Calculated properties

| Formula | Space group | Theory | Remark | Result |
|---|---|---|---|---|
| NaAlSiSe4 | I-4 | AM05 | - | hole mass (harmonic mean over directions) 1.251 m_e |
| Be2MgCdSe4 | I-4 | r2SCAN+rVV10+SOC | - | hole mass (harmonic mean over directions) 0.389 m_e |
| GeNbRh | F-43m | DFT-LDA | - | hole mass (harmonic mean over directions) 0.389 m_e; shear modulus (Hill average) 76.93 GPa; Young's modulus (Hill average) 204.8 GPa; elastic constant C11 277.0 GPa; elastic constant C12 164.8 GPa |
| Cl4K2RbTl | P2/m | WC | doubtful | hole mass (harmonic mean over directions) 1.720 m_e |
| Mg3Ge2CN6 | C2/m | revTPSS | - | hole mass (harmonic mean over directions) 0.943 m_e |
| As4CdMgSi2 | I-4 | DFT (PBEsol) | - | hole mass (harmonic mean over directions) 0.198 m_e; shear modulus (Hill average) 29.55 GPa; Young's modulus (Hill average) 77.00 GPa; elastic constant C11 98.63 GPa; elastic constant C12 49.44 GPa |
| Al2MgSe4 | I-42m | TM | - | hole mass (harmonic mean over directions) 0.965 m_e |
| KCaYF6 | P-6 | r2SCAN meta-GGA | - | hole mass (harmonic mean over directions) 5.871 m_e; shear modulus (Hill average) 40.57 GPa; Young's modulus (Hill average) 104.5 GPa; Poisson's ratio (Hill average) 0.287; longitudinal speed of sound in a polycrystal 5.862 km/s |
| AcNa2Se4Y | P2/m | r2SCAN meta-GGA | - | hole mass (harmonic mean over directions) 0.634 m_e |
| CdMg2S2Te3Zn2 | Cm | WC | doubtful | hole mass (harmonic mean over directions) 0.293 m_e |
| Al3N5Sc2 | Imm2 | DFT (PBEsol) | doubtful | hole mass (harmonic mean over directions) 4.145 m_e |
| K2O | Pnma | M11-L | - | hole mass (harmonic mean over directions) 3.804 m_e |
| BaN2Ti | P4/nmm | DFT-LDA | doubtful | hole mass (harmonic mean over directions) 0.714 m_e |
| CaCu2Se4Si | I-42m | r2SCAN+D3(BJ)-ATM | - | hole mass (harmonic mean over directions) 0.752 m_e |
| Ca3AlO4F | I4/mcm | r2SCAN+D3(BJ)-ATM | - | hole mass (harmonic mean over directions) 1.834 m_e |
| MnPtH6 | R-3 | LDA+U | - | hole mass (harmonic mean over directions) 0.453 m_e; largest spin moment on one atom 4.490 μB |
| BeHgSe3Zn | Imm2 | DFT (PBEsol) | - | hole mass (harmonic mean over directions) 0.181 m_e; shear modulus (Hill average) 26.54 GPa; Young's modulus (Hill average) 69.96 GPa; Poisson's ratio (Hill average) 0.318; longitudinal speed of sound in a polycrystal 3.955 km/s |
| Rb2AuI | R-3m | GAM | doubtful | hole mass (harmonic mean over directions) 3.118 m_e |
| PRb3Se4 | I-43m | vdW-DF2 | - | hole mass (harmonic mean over directions) 1.524 m_e |
| CsRb3AuICl2 | Pm | DFT (PBEsol) | doubtful | hole mass (harmonic mean over directions) 1.827 m_e |
| kesterite copper cadmium germanium sulfide | I-4 | DFT (PBEsol) | - | hole mass (harmonic mean over directions) 0.204 m_e |
| AuBiO2 | C2/m | r2SCAN+D4 | doubtful | hole mass (harmonic mean over directions) 1.481 m_e |
| BeHg3S4 | I-42m | MS0 | - | hole mass (harmonic mean over directions) 0.237 m_e |
| AcAgOSe | P4/nmm | DFT-LDA | - | hole mass (harmonic mean over directions) 0.348 m_e; shear modulus (Hill average) 38.37 GPa; Young's modulus (Hill average) 99.33 GPa; elastic constant C11 158.3 GPa; elastic constant C12 54.76 GPa |